* Co(IO3)3 (R-3): r2SCAN+rVV10 largest atomic moment 2.95 μB, magnetisation 0.00 T, lead of parallel spins over the best other order -7 meV per magnetic atom
* Li2Ni3CoO8 (P-1): r2SCAN+U (remark: the magnetic order is undecided) largest atomic moment 0.97 μB, magnetisation 0.09 T, lead of parallel spins over the best other order -28 meV per magnetic atom
* RbV2O5 (P1): r2SCAN+U (remark: the magnetic order is undecided) largest atomic moment 1.47 μB, magnetisation 0.03 T, lead of parallel spins over the best other order -2 meV per magnetic atom
* NiMnVO5 (C2/c): DFT (r2SCAN) largest atomic moment 3.27 μB, magnetisation 0.25 T, lead of parallel spins over the best other order -18 meV per magnetic atom
* NiMn12Cl20F6 (P-3): r2SCAN+U+rVV10 largest atomic moment 4.24 μB, magnetisation 0.82 T, lead of parallel spins over the best other order -10 meV per magnetic atom
* Mn3Sb2Te (Cmcm): DFT (r2SCAN) largest atomic moment 4.14 μB, magnetisation 1.05 T, size of the spin polarisation at Fermi level 10 %, lead of parallel spins over the best other order 45 meV per magnetic atom
* Ta2MnCo3Ir2 (Fmmm): DFT (r2SCAN) largest atomic moment 3.20 μB, magnetisation 0.59 T, size of the spin polarisation at Fermi level 70 %, lead of parallel spins over the best other order 20 meV per magnetic atom
* Lu2NpSc2Pt5 (Cmcm): DFT (r2SCAN) largest atomic moment 3.53 μB, magnetisation 0.00 T, size of the spin polarisation at Fermi level 0.0 %, lead of parallel spins over the best other order -10 meV per magnetic atom
* MnI2 (P42/nmc): r2SCAN+U+rVV10 largest atomic moment 4.50 μB, magnetisation 0.00 T, lead of parallel spins over the best other order -33 meV per magnetic atom [measured: MnI2 (CdI2 type, P-3m1): ordered moment 4.6 μB (for Mn, helimagnetic phase)]
* MgV3O6 (R3): r2SCAN+rVV10 largest atomic moment 1.34 μB, magnetisation 0.60 T, size of the spin polarisation at Fermi level 100 %, lead of parallel spins over the best other order 19 meV per magnetic atom
* LiO2 (R-3m): DFT (r2SCAN) (remark: the magnetic order is undecided) largest atomic moment 0.32 μB, magnetisation 0.00 T, size of the spin polarisation at Fermi level 0.0 %, lead of parallel spins over the best other order -2 meV per magnetic atom
* TbAcFe2O6 (Pmc21): r2SCAN+U (remark: 4f moments left out) largest atomic moment 3.89 μB, magnetisation 0.00 T, lead of parallel spins over the best other order -229 meV per magnetic atom